Compound & Space group & Functional & Result & lab value \\
\hline
Tc3B4C & P-6m2 & DFT-r2SCAN & mass per unit volume 7.91 g/cm3; E_compound − E_competing phases 25 meV atom⁻¹; E_coh per atom 6.75 eV/atom; density of states at the Fermi energy 0.23 per eV per atom & - \\
Ga2In2ZnO7 & P63/mmc & r2SCAN+rVV10 & mass per unit volume 6.37 g/cm3; E_compound − E_competing phases 178 meV atom⁻¹; E_coh per atom 4.57 eV/atom; density of states at the Fermi energy 0.09 per eV per atom & - \\
TaAg3Te4 & P-43m & DFT-r2SCAN & mass per unit volume 6.29 g/cm3; E_compound − E_competing phases -51 meV atom⁻¹; E_coh per atom 3.48 eV/atom & - \\
In4AuMg & P4/nbm & DFT-r2SCAN & mass per unit volume 8.17 g/cm3; E_coh per atom 2.63 eV/atom; density of states at the Fermi energy 0.32 per eV per atom & - \\
PdRb2Se2 & Immm & r2SCAN+rVV10 & mass per unit volume 5.01 g/cm3; E_compound − E_competing phases -53 meV atom⁻¹; E_coh per atom 3.35 eV/atom & - \\
cubic CsPbCl3 & Pm-3m & DFT-r2SCAN & mass per unit volume 4.05 g/cm3; E_compound − E_competing phases 11 meV atom⁻¹ & density 4.168 g/cm³ (cubic perovskite, 323 K, X-ray) \\
Au2Ca & Imma & r2SCAN+rVV10 & mass per unit volume 10.94 g/cm3; E_compound − E_competing phases -21 meV atom⁻¹; E_coh per atom 4.00 eV/atom; density of states at the Fermi energy 0.30 per eV per atom & - \\
PdPb2 & Pa-3 & DFT-PBE & mass per unit volume 10.77 g/cm3; E_compound − E_competing phases 87 meV atom⁻¹; E_coh per atom 3.31 eV/atom; density of states at the Fermi energy 0.55 per eV per atom & - \\
Tl3InCl4 & Pmm2 & r2SCAN+rVV10 & mass per unit volume 6.18 g/cm3; E_compound − E_competing phases 25 meV atom⁻¹; E_coh per atom 3.02 eV/atom & - \\
Ir2SrBa3 & P-3m1 & DFT-r2SCAN & mass per unit volume 5.66 g/cm3; E_compound − E_competing phases 156 meV atom⁻¹; E_coh per atom 3.81 eV/atom; density of states at the Fermi energy 0.67 per eV per atom & - \\
CaI3(SCN) & P21 & r2SCAN+rVV10 & mass per unit volume 3.50 g/cm3; E_compound − E_competing phases 181 meV atom⁻¹; E_coh per atom 3.78 eV/atom & - \\
rock-salt ZrN & Fm-3m & r2SCAN+rVV10 & mass per unit volume 7.29 g/cm3; E_coh per atom 7.41 eV/atom; density of states at the Fermi energy 0.32 per eV per atom & density 7.09 g/cm³ (fcc), cohesive energy 7.48 eV per atom (NaCl type) \\
ScCoSn & Pnma & DFT-r2SCAN & mass per unit volume 6.65 g/cm3; E_coh per atom 4.46 eV/atom; density of states at the Fermi energy 0.318 per eV per atom & - \\
rammelsbergite (NiAs2) & - & DFT-r2SCAN & mass per unit volume 7.10 g/cm3; E_compound − E_competing phases -55 meV atom⁻¹; E_coh per atom 3.74 eV/atom; density of states at the Fermi energy 0.39 per eV per atom & density 7.1 g/cm³ (rammelsbergite) \\
Os7Tc2C & P63/mmc & DFT-r2SCAN & mass per unit volume 19.33 g/cm3; E_compound − E_competing phases 165 meV atom⁻¹; E_coh per atom 7.60 eV/atom; density of states at the Fermi energy 0.61 per eV per atom & - \\
PdLi3NaH4 & I4mm & DFT-r2SCAN & mass per unit volume 2.73 g/cm3; E_compound − E_competing phases 26 meV atom⁻¹; E_coh per atom 2.54 eV/atom; density of states at the Fermi energy 0.04 per eV per atom & - \\
demicheleite-(Br) (BiSBr) & Pnma & r2SCAN+D4 & mass per unit volume 6.40 g/cm3; E_compound − E_competing phases -35 meV atom⁻¹ & density 6.83 g/cm³ (298 K, X-ray) \\
La2(CN2)3 & R-3c & DFT-r2SCAN & mass per unit volume 3.10 g/cm3; E_compound − E_competing phases 47 meV atom⁻¹; E_coh per atom 6.28 eV/atom & - \\
GaAcSi & P-6m2 & r2SCAN+rVV10 & mass per unit volume 7.42 g/cm3; E_compound − E_competing phases 7 meV atom⁻¹; E_coh per atom 4.62 eV/atom; density of states at the Fermi energy 0.27 per eV per atom & - \\
CuCaH3 & Pm-3m & DFT-PBE & mass per unit volume 3.74 g/cm3; E_compound − E_competing phases 44 meV atom⁻¹; E_coh per atom 2.74 eV/atom; density of states at the Fermi energy 0.04 per eV per atom & - \\
RhSCl & P63mc & DFT-r2SCAN & mass per unit volume 4.61 g/cm3; E_coh per atom 4.00 eV/atom & - \\
SnCs2Sb2 & Ibam & DFT-r2SCAN & mass per unit volume 4.34 g/cm3; E_compound − E_competing phases -16 meV atom⁻¹; E_coh per atom 2.47 eV/atom & - \\
Na3O & P-3m1 & r2SCAN+rVV10 & mass per unit volume 1.60 g/cm3; E_compound − E_competing phases 167 meV atom⁻¹; E_coh per atom 2.43 eV/atom; density of states at the Fermi energy 0.16 per eV per atom & - \\
YNaP2O7 & P21 & DFT-r2SCAN & mass per unit volume 3.10 g/cm3; E_compound − E_competing phases 21 meV atom⁻¹; E_coh per atom 5.77 eV/atom & - \\
IrSrK2 & P-3m1 & DFT-r2SCAN & mass per unit volume 2.94 g/cm3; E_compound − E_competing phases 35 meV atom⁻¹; E_coh per atom 2.80 eV/atom; density of states at the Fermi energy 0.68 per eV per atom & - \\
Ba6(Te2O6)(TeO3)2Br4 & C2/m & r2SCAN+rVV10 & mass per unit volume 5.39 g/cm3; E_compound − E_competing phases -43 meV atom⁻¹; E_coh per atom 4.73 eV/atom & - \\
LiMgSn & F-43m & DFT-r2SCAN & mass per unit volume 3.33 g/cm3; E_coh per atom 2.39 eV/atom; density of states at the Fermi energy 0.54 per eV per atom & - \\
GaSrAsO & R3m & DFT-r2SCAN & mass per unit volume 4.92 g/cm3; E_coh per atom 4.38 eV/atom & - \\
Zn4CuP3 & Cm & DFT-r2SCAN & mass per unit volume 5.13 g/cm3; E_compound − E_competing phases 61 meV atom⁻¹; E_coh per atom 2.68 eV/atom & - \\
CaCu2Ge2 & I4/mmm & DFT-r2SCAN & mass per unit volume 6.02 g/cm3; E_coh per atom 3.94 eV/atom; density of states at the Fermi energy 0.30 per eV per atom & - \\
AlKH2F2 & P4/mbm & r2SCAN+rVV10 & mass per unit volume 2.39 g/cm3; E_compound − E_competing phases 44 meV atom⁻¹; E_coh per atom 3.79 eV/atom & - \\
RbTlSe & Pnma & r2SCAN+rVV10 & mass per unit volume 5.85 g/cm3; E_compound − E_competing phases -32 meV atom⁻¹; E_coh per atom 2.85 eV/atom & - \\